DFT results

Calculations on monoclinic InSe (+1.5% (010) biaxial strain) with PBE+D3(BJ) yield a lowest optical phonon at the zone centre (negative if imaginary) of 51.61 cm⁻¹.
Calculations on hcp Ag (space group P63/mmc) (+3% biaxial strain in the (0001) plane, other dimensions held) with PBE+D3(BJ) yield a lowest optical phonon at the zone centre (negative if imaginary) of 71.42 cm⁻¹.
Calculations on HfZrO3S (space group Pmm2) with PBEsol yield a lowest optical phonon at the zone centre (negative if imaginary) of 67.37 cm⁻¹, a mean electronic relative permittivity of 6.098 and a long-wavelength refractive index (mean over directions) of 2.470.
With PBEsol, we obtain for Cl6CsNaPb2 (space group #123) a lowest optical phonon at the zone centre (negative if imaginary) of -94.12 cm⁻¹.
With MACE-MPA-0 (machine-learned potential), we obtain for CoCu2Se3 (space group #187) a lowest optical phonon at the zone centre (negative if imaginary) of -96.52 cm⁻¹.
With r²SCAN, we obtain for Sr2MgBiO6 (space group Fm-3m) a lowest optical phonon at the zone centre (negative if imaginary) of -127.1 cm⁻¹.
With PBE, we obtain for Pd2PtSi4Ti (space group #6) (remark: doubtful: it relaxed to a cell whose proportions differ from the given one's by over 8%) a lowest optical phonon at the zone centre (negative if imaginary) of 73.26 cm⁻¹.
Calculations on N3NbTiZr (space group #156) with MACE-MPA-0 (machine-learned potential) yield a lowest optical phonon at the zone centre (negative if imaginary) of 101.4 cm⁻¹.
With PBEsol, we obtain for SnGeO4 (space group Cmmm) a lowest optical phonon at the zone centre (negative if imaginary) of 116.1 cm⁻¹.
Calculations on GeIrPt3Si3 (space group #6) with MACE-MPA-0 (machine-learned potential) yield a lowest optical phonon at the zone centre (negative if imaginary) of 38.82 cm⁻¹.
With vdW-DF-cx, we obtain for BaSe3 (space group #113) a lowest optical phonon at the zone centre (negative if imaginary) of 61.35 cm⁻¹.
Calculations on AuCrO2 (space group #166) with PBEsol (remark: not the ground state) yield a lowest optical phonon at the zone centre (negative if imaginary) of 112.8 cm⁻¹.